{"compound": "amorphous oxide of In and Zn in the atomic ratio 2:1", "system": "In atom (bonded to 5 O; to 4 O without the defect; 2.71 Å from the defect) at interstitial H (charge -1; as a hydroxyl; nearest metals In at 2.4 Å, In at 2.5 Å, Zn at 2.6 Å, In at 2.7 Å and In at 2.8 Å)", "method": "r2SCAN meta-GGA", "remark": "not checked against measurements; a learned potential made the glass; it may ionize in a larger cell; metals trap two of the electrons, and in HSE06 such forms are almost never as stable as charge +1; includes a lasting rearrangement of the glass; without the cell's charged background, about 0.2 eV higher per unit of positive charge; with the core hole its sign may differ", "initial-state ΔBE(In 1s) vs. the In mean in the defect-free film [eV]": 0.01, "initial-state In 1s core-level binding energy shift relative to the same atom in the defect-free structure [eV]": -0.16}
{"compound": "amorphous phase of In-Ga-Zn-O with 10:1:1 cation stoichiometry", "system": "In atom (bonded to 5 O; 2.45 Å from the defect) at an O vacancy (charge +2; the missing O was bonded to 3 In and 1 Ga; nearest metals Ga at 2.0 Å, In at 2.3 Å, In at 2.4 Å, In at 2.9 Å and In at 3.5 Å)", "method": "r2SCAN meta-GGA", "remark": "not checked against measurements; a learned potential made the glass; includes a lasting rearrangement of the glass; without the cell's charged background, about 0.2 eV higher per unit of positive charge; with the core hole its sign may differ", "initial-state ΔBE(In 1s) vs. the In mean in the defect-free film [eV]": 0.04, "initial-state In 1s core-level binding energy shift relative to the same atom in the defect-free structure [eV]": 0.06}
{"compound": "amorphous phase of In-Ga-Zn-O with 4:2:3 cation stoichiometry", "system": "In atom (bonded to 6 O; 3.56 Å from the defect) at an O vacancy holding one H (charge -1; as H on metal; the missing O was bonded to 1 In, 1 Ga and 2 Zn; nearest metals Zn at 1.6 Å, Ga at 1.7 Å, Zn at 2.0 Å, In at 2.6 Å and Zn at 3.2 Å)", "method": "r2SCAN meta-GGA", "remark": "not checked against measurements; a learned potential made the glass; it may ionize in a larger cell; metals trap two of the electrons, and in HSE06 such forms are almost never as stable as charge +1; without the cell's charged background, about 0.2 eV higher per unit of positive charge; with the core hole its sign may differ", "initial-state ΔBE(In 1s) vs. the In mean in the defect-free film [eV]": 0.64, "initial-state In 1s core-level binding energy shift relative to the same atom in the defect-free structure [eV]": -0.05}
{"compound": "amorphous phase of In-Ga-Zn-O with 2:1:2 cation stoichiometry", "system": "In atom (neighbours O at 2.02, 2.11, 2.14 and 2.23 Å; nearest metal Ga at 2.95 Å; 2.4 Å from the defect) at an O vacancy (charge +2; the missing O was bonded to 2 In and 1 Ga; nearest metals Ga at 2.0 Å, In at 2.4 Å, In at 2.4 Å, Zn at 3.1 Å and Ga at 3.3 Å)", "method": "r2SCAN meta-GGA", "remark": "not checked against measurements; a learned potential made the glass; without the cell's charged background, about 0.2 eV higher per unit of positive charge; with the core hole its sign may differ", "initial-state ΔBE(In 1s) vs. the In mean in the defect-free film [eV]": 1.06, "initial-state In 1s core-level binding energy shift relative to the same atom in the defect-free structure [eV]": 0.71}